First-principles data

* Ba/F-terminated diamond(001) Schottky contact: DFT (r2SCAN) specific interface energy γi -4.07 J/m^2